Simulation summary

Crystal	Symmetry	Functional	N(E) within ~0.4 eV of EF [states/eV per atom]
Y2PtPd5	Pbam	OFR2	0.608